First-principles data

crystal & space group & system & functional & remark & result \\
\hline
alpha-boron trioxide & - & - & LDA & doubtful & directionally averaged hole effective mass (harmonic mean) 3.430 m_0 \\
Cs2 S2 Se1 & Cmc21, No. 36 & -3% axial strain along [001] at fixed cross-section & r²SCAN & - & directionally averaged hole effective mass (harmonic mean) 3.033 m_0; strain energy Es 2.534 meV per atom; applied uniaxial stress (σ > 0 for tension) -0.696 GPa \\
ScNbO4 (scandium niobate) & Cmmm, No. 65 & ε_[100] = -1.6%, uniaxial & r²SCAN & - & directionally averaged hole effective mass (harmonic mean) 2.016 m_0; strain energy Es 4.497 meV per atom; applied uniaxial stress (σ > 0 for tension) -7.031 GPa \\
Cl1 Cs1 Ge1 O6 & P312, No. 149 & ε_[11-20] = +0.8%, uniaxial & r²SCAN+D3(BJ) & doubtful & directionally averaged hole effective mass (harmonic mean) 5.630 m_0 \\